| Formula | Symmetry | Case | Method | E_vac − EF [eV] |
|---|---|---|---|---|
| orthorhombic Fe5Co4Si (151) surface | Cmmm, #65 | - | r2SCAN | 4.9 |
| tetragonal TiTa3S2 (001) surface | P4/nmm, #129 | - | vdW-DF3-opt2 | 4.5 |
| TaNb2B6 | P6/mmm | (30-32) surface | r2SCAN | 4.3 |
| tetragonal Ni5Pt4 (101) surface | I4/mmm, #139 | - | r2SCAN | 4.8 |
| tetragonal Ni4Al5O (001) surface | P-4m2, #115 | - | r2SCAN | 8.9 |
| trigonal HfTaAuN (0001) surface | P-3m1, #164 | - | r2SCAN | 4.4 |
| YNbN2 | P63/mmc | (10-10) surface | r2SCAN | 2.9 |
| hexagonal Zr3Ta2N4 (10-11) surface | P63/mmc, #194 | - | r2SCAN | 3.2 |